Simulation summary

Crystal  Symmetry  System  Method  Remark  Surface energy [J/m²]
tetragonal Ca4 Mg1 Sn3 (2 1 1) surface  I4/mcm  another cut  r2SCAN  -  0.8
monoclinic Hf4 K1 N9 Nb2 (1 0 1) surface  C2  -  r2SCAN  -  1.4
tetragonal Ni2 O4 Th1 (0 0 1) surface  P4/nmm  -  r²SCAN+U  may be polar  1.1
alpha-quicksilver (0001) surface  R-3m  -  r²SCAN+rVV10  -  0.6
trigonal Cs1 Cu3 O2 (0001) surface  P-3m1  -  r2SCAN  -  0.3
ScHf2ZrN5  Cmcm  (001) surface  r2SCAN  -  1.8
Ba2SiH4  Imm2  (301) surface  r²SCAN+rVV10  may be polar  0.4
hexagonal Hf3 Mo2 Si3 (10-12) surface  P63/mcm  -  r2SCAN  -  2.4
orthorhombic Be1 Se2 Zn1 (1 9 0) surface  Pmn21  -  r2SCAN  -  0.4
orthorhombic Li4 Se4 Ti1 (1 0 0) surface  Pnma  -  r²SCAN+rVV10  -  0.3
Zr3GeC2  P63/mmc  (10-10) surface  r2SCAN  -  1.9
monoclinic Ga3 O6 Sc1 (1 0 0) surface  P21/m  -  r2SCAN  -  0.7
Rb4Fe16GeAsTe14  Cm  (001) surface  r2SCAN  -  0.1
hexagonal Nb1 O3 Ra1 (10-11) surface  P63/mmc  -  r²SCAN+rVV10  -  1.2
monoclinic N3 Sc1 Ti5 (1 0 0) surface  C2/m  -  r2SCAN  -  2.4
Zn2AlPN4  I-4  (100) surface  r2SCAN  -  2.5